vdW-DF3-opt1 gives a (001)-cut slab of Mo-Pd compound Mo2Pd3 (about 10 Å thick ({100} on the underlying cubic axes)) a work function of 4.54 eV.
r²SCAN gives the (100) surface of Y4CS3 in I4/mmm (13.4 Å film) a work function of 2.27 eV.
GGA-PBEsol gives cubic Sc-Ti-Ir-Ni compound ScTiIrNi(110) in F-43m (4.4 Å film) a work function of 3.67 eV.
GGA-PBEsol predicts that tetragonal Y-Ir-Ni compound Y5Ir4Ni(110) in P4/mmm (9.4 Å film) has a work function of 3.58 eV.
DFT-LDA gives monoclinic Mg-Zn-Ga compound MgZnGa(001) in C2/m (14.8 Å film) a work function of 3.92 eV.
r²SCAN gives orthorhombic Y-Ru-Ag compound Y6Ru5Ag(001) in Immm (7.2 Å film) a work function of 3.80 eV.
r2SCAN+SOC predicts that tetragonal Ti-Mo-Ga compound Ti3MoGa2(110) in P4/mmm (9.0 Å film) has a work function of 4.55 eV.
vdW-DF-C09 gives hexagonal Ba-Ga-Al compound BaGaAl(11-20) in P-6m2 (13.3 Å film) a work function of 2.61 eV.
HSE predicts that bismuth incorporated on the sulfur sublattice (site 3 of 9) in a sheet of Hf3Zr2S9Te (1 in 18) (remark: doubtful) has a work function of 5.47 eV.
r2SCAN+rVV10 predicts that tetragonal zirconium manganese germanide ZrMnGe(001) in I4/mmm (13.5 Å film) has a work function of 3.32 eV.
r²SCAN gives orthorhombic platinum palladium boride Pt2PdB(110) in Cmcm (9.7 Å film) a work function of 5.34 eV.
HSE gives orthorhombic Sc-Rh compound Sc3Rh(110) in Pnma (7.8 Å film) a work function of 3.63 eV.